Crystal & Symmetry & Functional & Result \\
\hline
ordered Hg$_{0.5}$Cd$_{0.5}$Te & Cm, no. 8 & r2SCAN+rVV10 & hole mass (along b) 0.49 m_e; hole mass (at 7° from the normal to the ab plane) 0.54 m_e; hole mass (at 7° from a) 0.59 m_e \\
Ba3CeMnS6 & R-3c & r2SCAN+rVV10 & quadrupole coupling size (Mn) 4.36 MHz; highest NQR line (Mn) 1.31 MHz; field gradient Vzz (S) 2.22 ×10²¹ V/m²; field gradient's asymmetry (S) 0.13; quadrupole coupling size (S) 3.73 MHz; highest NQR line (S) 1.87 MHz \\
Ru$_2$WAl & P4/mmm, no. 123 & r2SCAN & absorption of a small sphere in water (400 to 700 nm) 9.4 μm²/μm³; absorption of a small sphere in water (700 to 1350 nm) 4.3 μm²/μm³ \\
C$_6$H$_6$NO$_6$PZn & P2$_1$/m, no. 11 & r2SCAN+rVV10 & mean Bader basin volume (N) 13.4 Å³; mean Bader basin volume (H) 4.2 Å³; mean Bader basin volume (Zn) 8.7 Å³; mean Bader basin volume (C) 9.8 Å³; mean Bader basin volume (P) 3.4 Å³; mean Bader basin volume (O) 16.3 Å³ \\
Na$_3$OsO$_5$ & P3$_1$21, no. 152 & r2SCAN & nearest neighbours (Os–O) 1.75 Å; nearest neighbours (Na–O) 2.30 Å \\
YCoGa & Pnma, no. 62 & r2SCAN & plasma frequency 2.44 eV; rms Fermi velocity 2.64 ×10⁵ m/s; resistivity times mean free path 23.5 ×10⁻¹⁶ Ω m²; lowest plasma frequency 1.86 eV; highest plasma frequency 2.98 eV; resistivity times mean free path along best axis 16.7 ×10⁻¹⁶ Ω m² \\
AcFeO$_3$ & Imma, no. 74 & r2SCAN+U & largest spin moment within a sphere 3.92 μB; mean spin splitting in the top 1 eV of filled states 0.028 eV; mean spin splitting in the bottom 1 eV of empty states 0.011 eV; best other order less best altermagnet 36 meV per magnetic atom \\
Y$_2$Ni$_3$IrSi$_4$ & P$\bar{4}$m2, no. 115 & r2SCAN & formation energy -1.0 eV per atom \\